Calculated properties

formula	space group	case	functional	remark	result
Pb4SnTe5	I4/mmm	(100) surface, 4.5 Å film	HSE06 hybrid DFT	-	conduction band minimum below the vacuum level 3.44 eV
orthorhombic YSc2InN4	Cmmm	neutral In_{Sc} center, 32-atom cell, from the pure elements	DFT-LDA	doubtful: it includes the strain energy of another functional's geometry	defect formation enthalpy ΔHf 4.37 eV
Al2PAs	Pmm2	Sb substituting for As (site 3 of 3), 1 in 6	mBEEF	-	calculated largest eigenvalue gap in the neighborhood of the Fermi level 1.717 eV; calculated E_LUMO − E_HOMO 1.717 eV
orthorhombic Mg2Pd2Ag9Au3	Amm2	-	PET-OMat-S (machine-learned potential)	-	isotropic shear modulus μ (Hill approximation) 28.42 GPa; Young's modulus (Voigt–Reuss–Hill average) 77.78 GPa; maximum zone-centre phonon frequency ω_max of the modelled cell 232.8 1/cm; E_mix (ref. MgPdAu6 and MgPdAg6, both I4/mmm) -6.790 meV/atom; Voigt-Reuss-Hill Poisson ratio ν_VRH 0.368; longitudinal sound velocity vl (polycrystalline) 3.546 km/s
tetragonal Mg4Ga2N	I41/amd	(110) facet, 7.5 Å film	HSE06 hybrid DFT	-	work function φ 3.65 eV
orthorhombic ZrSnS4	Pmc21	nanosheet, 2 layers	HISS	-	calculated minimum direct band gap 2.254 eV
CsRb3Gd4Se8	R-3m	-	PET-OMat-S (machine-learned potential)	-	K0 34 GPa
LaPdGeP	P4/nmm	(100) surface, 12.5 Å film	r2SCAN+SOC	-	electronic DOS in a window of about ±0.2 eV centered on the Fermi energy 0.469 states/eV per atom